First-principles data

interstitial F at the metastable form of the coincidence interface of Si-terminated NiSi2(111) with N-terminated TiN(111), area per solute 0.88 nm², supercell with 7:12 surface cells, rotation angle 10.9°, in-plane strains in TiN of -2.8% and -2.8%; RPBE (remark: the same calculation in r2SCAN missed its lab check; an idealized interface, with no sites tried inside the TiN; the clean interface may be only metastable; the fracture surfaces are metastable; the conductor would break within itself first); Rice-Wang embrittlement energy per solute atom, signed negative for embrittlers and positive for cohesion enhancers, solute ending up on the NiSi2 fracture surface: -2.25 eV
Ga at the Σ5 (001) twist grain boundary in bcc Mo, one solute atom per 0.99 nm²; DFT-r2SCAN (remark: only its sign was checked against measurements); Rice-Wang strengthening energy per solute atom (positive = strengthening, negative = embrittling), solute left at its as-cleaved site: -0.98 eV; Δ(2γ_int), solute left at its as-cleaved site: -0.16 J m⁻²
Zr at the Σ13 (510)[001] STGB in fcc Cu, solute concentration at the boundary of 1 atom/0.98 nm²; DFT-r2SCAN (remark: only its sign was checked against measurements); Δ(2γ_int) per solute atom in the Rice-Wang model, solute at its most stable site on either fracture surface (negative = embrittling): 1.29 eV; change in work of separation per unit area (solute at its most stable site on either fracture surface): 0.21 J m⁻²